First-principles data

According to ωB97M-V//ωB97X-D3(BJ), gaseous PtMe3(NH2) (name: amidotrimethylplatinum) has a weight of N-centered 2p orbitals in the vertical-ionization hole orbital of 81 %, a weight of C-centered 2p orbitals in the vertical-ionization hole orbital of 12 % and a root-mean-square (RMS) radius of the orbital from which the electron is removed in vertical ionization of 1.7 Å.